{"compound": "sodium cerium actinium telluride Na3Ce2AcTe6", "space_group": "C2/m", "method": "r2SCAN+rVV10", "average electron effective mass [m_e]": 21.00}
{"compound": "intermetallic Ca8Au2Bi", "space_group": "C2/m", "method": "DFT (r2SCAN)", "remark": "elastically unstable", "single-crystal elastic constant C44 [GPa]": 13.1, "single-crystal elastic constant C55 [GPa]": 16.6, "single-crystal elastic constant C66 [GPa]": -1.0, "single-crystal elastic constant C15 [GPa]": -4.4, "single-crystal elastic constant C25 [GPa]": 1.0, "single-crystal elastic constant C35 [GPa]": 1.2}
{"compound": "intermetallic La4NiRh2", "space_group": "Fdd2", "method": "DFT (r2SCAN)", "ΔE_f [eV per atom]": -0.5}
{"compound": "LiGa(PO4)F", "space_group": "P-1", "method": "hybrid DFT (HSE06)", "computed smallest direct gap [eV]": 6.67, "computed band gap with SOC [eV]": 6.67}